formula	case	theory	remark	¹⁷O quadrupole coupling C_Q (eQV_zz/h) [MHz]
low-density a-InGaZnO4 (ρ = 5.53 g/cm³)	O atom (bonded to 2 In and 1 Ga; 2.95 Å from the defect) at interstitial H (charge -1; as H on metal; nearest metals In at 1.9 Å, In at 2.0 Å, Zn at 2.2 Å, Ga at 3.2 Å and Zn at 3.3 Å)	HSE06 on r2SCAN geometries	such values missed their lab check; a learned potential made the glass; usually not the lowest form at this charge	6.71